Computed values

[r2SCAN+U] cubic Ag₂O₇W₂ (space group No. 227): K_0 = 185 GPa
[HSE] monoclinic BiMg₆O₃₀RhSn₁₀ (space group No. 8): formation enthalpy = -1.81 eV per atom
[HSE] cubic OZn (space group No. 216): calculated electronic band gap = 2.41 eV [lab value: band gap 3.27 eV (zinc blende)]
[r2SCAN+rVV10] tetragonal AlGeNaTe₄ (space group No. 82): crystal density = 4.35 g cm⁻³, energy relative to competing phases = 46 meV/atom, E_coh = 3.16 eV per atom
[r²SCAN] NaZrPd6 (space group P4/mmm): calculated electronic band gap = 0.00 eV
[HSE] tetragonal In₈MoSb₁₆Sn₃Zn₄ (space group No. 115): calculated electronic band gap = 0.75 eV
[r²SCAN] tetragonal AlPd₂Sc (space group No. 139): total magnetic moment per atom = 0.00 μB per atom
[HSE] RbSn (space group I41/acd): formation enthalpy = -0.29 eV per atom